[DFT-PBEsol] orthorhombic YSn2(101) surface (Cmcm): work function = 3.78 eV
[DFT-r2SCAN] tetragonal Ag2CdO4 (I41/a): magnetization M = 0.00 μB per atom